Calculated properties

single gas-phase pair of neutral Lu atoms, lowest state found, head-on (180° c.m. scattering), c.m. energies
functional: scalar-relativistic ωB97M-V
remark: not checked against measurements
distance of closest approach at 1 eV: 2.304 Å
distance of closest approach at 3 eV: 2.059 Å
distance of closest approach at 10 eV: 1.754 Å
distance of closest approach at 30 eV: 1.477 Å
distance of closest approach at 100 eV: 1.197 Å
distance of closest approach at 300 eV: 0.968 Å